Computed values

PdAu3Sn6 [P3m1], -1.6% biaxial strain in the (0001) plane
functional: r²SCAN
mean atomic volume: 23.3 A^3/atom

TiSn2NbTe8 [No. 156]
functional: rVV10
mean atomic volume: 30.5 A^3/atom

Nb8Tl [No. 139]
functional: PET-OMAD-S (machine-learned potential)
mean atomic volume: 18.1 A^3/atom

Bi3SbS2Te4 [No. 160], -2.4% isotropic strain within the (0001) plane
functional: MACE-MPA-0+D3(BJ) (machine-learned potential)
mean atomic volume: 29.9 A^3/atom